Calculated properties

hybrid DFT (HSE06) predicts that Ba$_{2}$SrY$_{4}$O$_{9}$ [R3c] has a calculated E$_{g}$^dir of 5.48 eV. hybrid DFT (HSE06) gives BaSeO3 [Fm-3m] a calculated E$_{g}$^dir of 5.30 eV, a density of 3.33 g/cm3 and a decomposition energy (negative if stable) of 156 meV per atom. hybrid DFT (HSE06) gives silver dichloride [P2/c] a calculated E$_{g}$^dir of 1.28 eV and a density of 3.36 g/cm3. hybrid DFT (HSE06) predicts that Ba$_{2}$La$_{2}$Cu$_{2}$ZnSiO$_{10}$ [Aea2] has a calculated E$_{g}$^dir of 3.36 eV. HSEsol predicts that Tl3InCl6 [P312] has a calculated E$_{g}$^dir of 3.59 eV, a density of 4.52 g/cm3 and a decomposition energy (negative if stable) of 74 meV per atom. r2SCAN+rVV10 predicts that Ti$_{5}$Sn$_{2}$S$_{12}$ [C2/m] has a calculated E$_{g}$^dir of 0.33 eV. hybrid DFT (HSE06) predicts that CoBO$_{3}$ [R$\bar{3}$c] has a calculated E$_{g}$^dir of 3.34 eV. HSEsol predicts that potassium hexachloroplumbate [Fm$\bar{3}$m] has a calculated E$_{g}$^dir of 2.46 eV, a calculated band gap with SOC of 2.46 eV, a density of 3.24 g/cm3 and a decomposition energy (negative if stable) of 17 meV per atom.